[r2SCAN meta-GGA] AcNiGe2 (space group I41/amd), (112) surface, no spin: γ_surf = 1.06 J m-2
[r2SCAN+D4] WO2Br2 (space group Pmc21): ρ_calc = 5.00 g cm⁻³, energy above the convex hull of competing phases = 14 meV/atom
[HSE (33% exact exchange) defect energies in mass action] GaP, doped with 10^17.7 cm⁻³ Zn, grown at 475 °C with anion share 0.55 and 10^−1 bar of hydrogen, annealed at 475 °C: decimal logarithm of the hole number density per cubic centimetre = 17.61, dopant supersaturation = -0.00345 eV
[PBE] aluminum on the antimony-covered (110) surface of germanium: Schottky barrier to the conduction band = 0.518 eV, log10 of the midgap density of states = 14.40 per eV and cm², work of separation W_sep = 0.653 J m-2